Calculated properties

H adsorbed on clean Pd(111), coverage 1.3 nm⁻², 0.79 nm² cell by r2SCAN+rVV10 (remark: from a provisional projection; its electronic state is in doubt; r2SCAN+rVV10's magnetism here may be an artefact) -> mean ICOHP of the intact Pd–Pd back bonds before modification, for surface Pd bonded to 1 H of the added atoms -0.91 eV, bond-averaged ICOHP for intact back bonds from surface Pd with 1 added H to neighboring Pd, after modification -0.83 eV